{"formula": "CaRh6SiAs3", "sg": "No. 187", "xc": "r2SCAN", "cell volume per atom [Å^3/atom]": 15}
{"formula": "LiGeTe2", "sg": "No. 2", "case": "(100)-oriented surface", "xc": "r²SCAN+rVV10", "ionization potential (IP) [eV]": 4.7}
{"formula": "Mn3Co4Al", "sg": "Im-3m", "xc": "r2SCAN", "density [g/cm³]": 7.79, "energy above the lowest-energy combination of other phases [meV per atom]": 41, "E_coh [eV per atom]": 4.26, "N(EF) [per eV per atom]": 0.51}
{"formula": "Ca2MnFeO5", "sg": "No. 62", "xc": "r²SCAN+U", "modulus of rigidity [GPa]": 59, "Young's modulus E [GPa]": 155}
{"formula": "MoOsBe4", "sg": "No. 216", "xc": "r2SCAN", "E_form [eV per atom]": -0.4}
{"formula": "MnCo5Ga2", "sg": "No. 123", "case": "(100)-oriented surface", "xc": "r2SCAN", "surface energy per unit area [J m⁻²]": 2.1}
{"formula": "Tl2WO4", "sg": "No. 5", "xc": "r2SCAN", "cell volume per atom [Å^3/atom]": 20}
{"formula": "Co3Al4", "sg": "No. 166", "case": "(01-12)-oriented surface", "xc": "r2SCAN", "surface energy per unit area [J m⁻²]": 2.1}
{"formula": "BaSr3Ag4", "sg": "Pm", "case": "(012) surface", "xc": "r2SCAN", "surface energy per unit area [J m⁻²]": 0.5}
{"formula": "UPt3B", "sg": "No. 99", "xc": "r2SCAN", "E_form [eV per atom]": -0.8}
{"formula": "Y2Rh8Ge12N", "sg": "No. 35", "case": "no spin", "xc": "r2SCAN", "cell volume per atom [Å^3/atom]": 17}
{"formula": "Pt2MnAl", "sg": "I4/mmm", "xc": "r2SCAN", "theoretical electronic band gap [eV]": 0.0}
{"formula": "SrGeSe2", "sg": "No. 14", "xc": "r2SCAN", "electronic contribution to the dielectric constant from r2SCAN": 6.81}
{"formula": "CuAlTeS", "sg": "Cc", "xc": "HSE06+D3", "magnetic moment per atom [μB/atom]": 0.0}
{"formula": "magnesite (MgCO3)", "xc": "GW (G₀W₀@r²SCAN)", "theoretical electronic band gap [eV]": 9.2}
{"formula": "Co7Ni5", "sg": "No. 25", "xc": "r2SCAN", "cell volume per atom [Å^3/atom]": 11}